According to PET-MAD-S 1.6 (machine-learned potential), Hg3SeTe2 (Imm2) has a volume of 34 Å3/atom.